{"formula": "polar orthorhombic HfO2", "sg": "Pca2_1", "case": "O self-interstitial, charge 0, at a 3-fold site of O, C1 symmetry", "xc": "RPBE at r2SCAN's lattice", "oxygen–oxygen bond distance in the defect centre [Å]": 1.466}
{"formula": "quartz (O2Si)", "sg": "P3_221", "case": "pair made of a Sn atom occupying a Si lattice site and Li in an interstitial position, in its lowest form at each charge", "xc": "DD-r2SCAN", "remark": "the supercell may bias an open shell's anisotropy; not checked against measurements", "lowest principal elastic dipole moment at charge 0 (positive sign: defect expands the lattice) [eV]": 3.5, "P_2 (q = 0), elastic dipole tensor eigenvalue with P_1 ≤ P_2 ≤ P_3 (positive for expansion) [eV]": 7.7, "largest principal value of the elastic dipole tensor in charge state 0 (positive for lattice expansion) [eV]": 12.4}